Computed values

chalcopyrite In$_{0.5}$Ga$_{0.5}$Sb(110), film thickness 6.7 Å
functional: DFT (r2SCAN)
surface energy per unit area: 0.5 J/m2

Mg$_5$PdAg$_4$(110) [P4/mmm], film thickness 9.2 Å
functional: hybrid DFT (HSE06)
remark: doubtful: it includes the strain energy of another functional's geometry
surface energy per unit area: 1.0 J/m2

ScTi$_3$(001) [Pmmn], film thickness 5.2 Å
functional: HISS
remark: doubtful: it includes the strain energy of another functional's geometry
surface energy per unit area: 1.8 J/m2

ScMnPt$_2$(100) [I4/mmm], film thickness 4.1 Å
functional: TM
remark: doubtful: it includes the strain energy of another functional's geometry
surface energy per unit area: 1.9 J/m2

Cs$_2$ZrCl$_4$Br$_2$(100) [C2/m], film thickness 12.8 Å
functional: DFT (PBEsol)
surface energy per unit area: 0.1 J/m2

LuScO$_2$(11$\bar{2}$0) [R$\bar{3}$m], film thickness 6.9 Å
functional: DFT (PBEsol)
surface energy per unit area: 1.1 J/m2

ZrNbGa [P4/nmm], (100) surface, 3.8 Å film
functional: DFT (r2SCAN)
surface energy per unit area: 2.1 J/m2

α-vanadia(100), film thickness 8.8 Å
functional: DFT (LDA)
remark: doubtful: it includes the strain energy of another functional's geometry
surface energy per unit area: 0.9 J/m2

NbRu$_5$(100) [Cmmm], film thickness 5.7 Å
functional: vdW-DF3-opt1
remark: doubtful: it includes the strain energy of another functional's geometry
surface energy per unit area: 3.4 J/m2

La$_3$Ga$_2$Ge$_4$(010) [C2/m], film thickness 8.5 Å
functional: PET-MAD-S 1.6 (machine-learned potential)
surface energy per unit area: 0.8 J/m2

SrMgAg$_2$Ga$_2$(11$\bar{2}$0) [P$\bar{3}$m1], film thickness 9.0 Å
functional: AM05
remark: doubtful: it includes the strain energy of another functional's geometry
surface energy per unit area: 0.9 J/m2

Sc$_2$Al$_3$Ge$_2$(100) [C2/m], film thickness 14.4 Å
functional: HISS
remark: doubtful: it includes the strain energy of another functional's geometry
surface energy per unit area: 1.3 J/m2

Sc$_3$Au$_2$Cu(110) [P4/mmm], film thickness 7.0 Å
functional: SevenNet-0 (machine-learned potential)
surface energy per unit area: 0.9 J/m2

Ca$_2$PtPd(110) [Fm$\bar{3}$m], film thickness 7.3 Å
functional: optB88-vdW
surface energy per unit area: 1.0 J/m2

Mg$_4$Sc$_3$Ag(110) [P4/mmm], film thickness 9.8 Å
functional: DFT (PBEsol)
surface energy per unit area: 1.1 J/m2

Sc$_3$Pt$_2$(10$\bar{1}$0) [P$\bar{3}$m1], film thickness 15.7 Å
functional: SCAN+rVV10
remark: doubtful: it includes the strain energy of another functional's geometry
surface energy per unit area: 2.1 J/m2

Nb6VPd [I4/mmm], (100) surface, 11.4 Å film
functional: optB88-vdW
remark: doubtful: it includes the strain energy of another functional's geometry
surface energy per unit area: 2.2 J/m2

AgCu$_2$Al$_2$(100) [P4/mbm], film thickness 7.1 Å
functional: DFT (r2SCAN)
surface energy per unit area: 1.2 J/m2

CdSe (cadmium(II) selenide) [P4$_2$/mnm], (001) slab, film thickness 4.3 Å
functional: N12
remark: doubtful: it includes the strain energy of another functional's geometry
surface energy per unit area: 0.2 J/m2

HfNi$_2$Te$_3$(001) [C2/m], film thickness 14.2 Å
functional: hybrid DFT (HSE06)
remark: doubtful: it includes the strain energy of another functional's geometry
surface energy per unit area: 0.3 J/m2

Y$_2$Cu$_2$GeSn(11$\bar{2}$0) [P3m1], film thickness 6.5 Å
functional: DFT (PBEsol)
surface energy per unit area: 1.5 J/m2

In$_4$NP$_2$As(010) [Cm], film thickness 10.1 Å
functional: hybrid DFT (HSE06)
remark: doubtful: it includes the strain energy of another functional's geometry
surface energy per unit area: 0.5 J/m2

SrAu$_4$ZnIn(100) [I$\bar{4}$m2], film thickness 7.1 Å
functional: PET-OMAD-S (machine-learned potential)
surface energy per unit area: 0.9 J/m2

LaRhAsF(101) [P4/nmm], film thickness 7.3 Å
functional: r2SCAN+SOC
surface energy per unit area: 1.1 J/m2

Al2BAs3 [Imm2], (100) surface, 11.2 Å film
functional: DFT (r2SCAN)
surface energy per unit area: 0.8 J/m2

MoCoNi$_2$Si$_5$(010) [Imm2], film thickness 7.6 Å
functional: hybrid DFT (HSE06)
remark: doubtful: it includes the strain energy of another functional's geometry
surface energy per unit area: 1.7 J/m2

Ba$_3$Pd$_2$Ga$_2$(100) [Immm], film thickness 10.9 Å
functional: WC
remark: doubtful: it includes the strain energy of another functional's geometry
surface energy per unit area: 0.8 J/m2

YAu(100) [Cmcm], film thickness 5.5 Å
functional: DFT (r2SCAN)
surface energy per unit area: 1.2 J/m2

MgVGe(100) [P4/nmm], film thickness 9.5 Å
functional: AM05
remark: doubtful: it includes the strain energy of another functional's geometry
surface energy per unit area: 1.7 J/m2

Ca$_5$Ag(110) [P4/mmm], film thickness 5.3 Å
functional: HISS
remark: doubtful: it includes the strain energy of another functional's geometry
surface energy per unit area: 0.5 J/m2

MgYNi2Ga2 [P-3m1], (10-10) surface, 7.2 Å film
functional: DFT (r2SCAN)
surface energy per unit area: 1.6 J/m2

Ti$_6$CrGa$_5$(001) [Immm], film thickness 6.0 Å
functional: DFT (LDA)
remark: doubtful: it includes the strain energy of another functional's geometry
surface energy per unit area: 2.0 J/m2